compound & case & method & remark & segregation energy from a substitutional site in bulk NiSi2 (negative if bound) [eV] \\
\hline
copper substituting for silicon at the Σ5 (210)[001] symmetric tilt grain boundary in fluorite NiSi2 & substituting for Si 2.0 Å from the boundary plane, one solute atom per 1.30 nm² & DFT-r2SCAN & not checked against measurements & 0.30 \\